DFT results

amorphous oxide of Ga and Zn in the atomic ratio 2:1, Ga atom (bonded to 4 O; 3.74 Å from the defect) at an O vacancy with one H 2.6 Å away (charge -1; as H on metal; the missing O was bonded to 3 Ga; the metals nearest to the vacant site are Ga at 1.4 Å, Ga at 1.6 Å, Ga at 2.2 Å, Ga at 3.4 Å and Zn at 3.4 Å) by DFT (r2SCAN) (remark: not checked against measurements; a learned potential made the glass; metals trap two of the electrons; without the cell's charged background, about 0.2 eV higher per unit of positive charge; with the core hole its sign may differ) => initial-state Ga 1s binding energy relative to the average for gallium in the defect-free film -0.43 eV, initial-state contribution to the Ga 1s binding energy shift, referenced to the same atom with no defect present 0.07 eV
amorphous Si44O66 cell representing SiOₓ at x = 1.5, reaction Si-Si + H2 → Si-H + H-Si of one molecule with one Si-Si bond, at one 2.41 Å bond picked as typical, with the attacked Si bonded to 4 Si, and the leaving Si to 2 O and 2 Si at angles of 102°, 110° and 118° to the bond by rev-vdW-DF2 on r2SCAN+rVV10 geometries (remark: not checked against measurements; the glass is a bond-switching model) => E(pre-reaction complex) − E(empty glass) − E(free molecule) -0.16 eV
amorphous InGaZnO_x (In/Ga/Zn molar ratio 2/1/3), O atom (bonded to 1 In and 3 Zn; 3.05 Å from the defect) at an O vacancy (charge +2; the missing O was bonded to 2 In and 2 Zn; nearest metals Zn at 2.1 Å, In at 2.3 Å, In at 2.3 Å, Zn at 2.4 Å and Zn at 3.5 Å) by DFT (r2SCAN) (remark: not checked against measurements; a learned potential made the glass; without the cell's charged background, about 0.2 eV higher per unit of positive charge; with the core hole its sign may differ) => initial-state O 1s binding energy relative to the average for oxygen in the defect-free film 0.36 eV, initial-state contribution to the O 1s binding energy shift, referenced to the same atom with no defect present 0.15 eV
an extra Ag atom in amorphous Al3O3N, charge 0, mean over cells' lowest sites by DFT (r2SCAN) (remark: this method missed its lab check; a learned potential made the glass) => minimum interatomic distance to Ag 2.26 Å
chromium at the coincidence boundary joining the (110) planes of molybdenum and body-centred cubic tantalum, 0.63 nm² of interface per solute atom, supercell with 9:8 surface cells, rotation angle 19.5°, in-plane strains in Ta of 1.1% and 1.1% by RPBE (remark: the same calculation in r2SCAN missed its lab check; an idealized interface, with no sites tried inside the Ta; an atom of the conductor has entered the other material) => ΔW_sep per solute atom (Rice-Wang), solute on the Mo fracture surface, negative for embrittlement -0.09 eV
monoclinic ZrO2 (space group P21/c), interstitial hydrogen atom paired with hafnium incorporated on the zirconium sublattice, charge +1, atom: Hf with 7 O at 2.07 to 2.18 Å and 1 H at 2.35 Å, part of the defect by r2SCAN ΔSCF (remark: such values missed their lab check, which had only other elements; the frozen core may make Hf's shifts 10 to 20% too large) => ΔE_B(Hf 4f) relative to Hf_Zr (q = 0) 0.31 eV, initial-state contribution to the Hf 4f core-level shift relative to substitutional Hf on the Zr site in charge state 0 0.30 eV, final-state component of the Hf 4f CLS (vs. Hf_Zr with q = 0) 0.01 eV
hydroxylated α-cristobalite SiO2(101) (single silanols, 4.9 OH/nm²), band of the O-H stretch of hydrogen-bonded OH bonded to Si (one mode per cell) at the reacting site before the step O-HfCl3* + H2S → O-HfCl2(SH)* + HCl (earlier: HfCl4 binds at O-H and loses Cl as HCl), 1.6 nm² per periodic cell by r2SCAN+rVV10 (remark: such values missed their lab check in r2SCAN+rVV10; rough for a hydrogen-bonded group) => anharmonic frequency (Morse estimate) 3417 cm^-1
a 4-layer stack of GaSe in AbbA BccB CbbC BaaB stacking, sites lettered from the bottom, anions in capitals by DFT (LDA) (remark: not checked against measurements) => out-of-plane distance between the interfacial atomic planes of layers 1 and 2 from the bottom 3.096 Å, out-of-plane distance between the interfacial atomic planes of layers 2 and 3 from the bottom 3.145 Å, out-of-plane distance between the interfacial atomic planes of layers 3 and 4 from the bottom 3.097 Å